compound; symmetry; method; net magnetic moment μ [μB per atom]
triclinic C4H20MnN2O10S2; No. 2; r²SCAN+U+rVV10; 0.00
monoclinic Ba8PtIn2; No. 12; DFT-r2SCAN; 0.15